{"compound": "GeAsSe", "system": "sheet", "method": "PET-MAD-S 1.6+D3(BJ) (machine-learned potential)", "lowest optical phonon at the zone centre (negative if imaginary) [cm⁻¹]": 35.28}
{"compound": "tetragonal ZrCrN2", "space_group": "P4/mmm", "method": "PET-OMat-S (machine-learned potential)", "lowest optical phonon at the zone centre (negative if imaginary) [cm⁻¹]": 131.5}
{"compound": "hexagonal CsMgCl3", "system": "ε_biax = -4.5% in the (0001) plane", "method": "PET-OMAD-S (machine-learned potential)", "lowest optical phonon at the zone centre (negative if imaginary) [cm⁻¹]": 35.01}
{"compound": "monoclinic ordered Sn0.5Si0.5O2", "space_group": "P2", "method": "MACE-MPA-0 (machine-learned potential)", "lowest optical phonon at the zone centre (negative if imaginary) [cm⁻¹]": 59.03}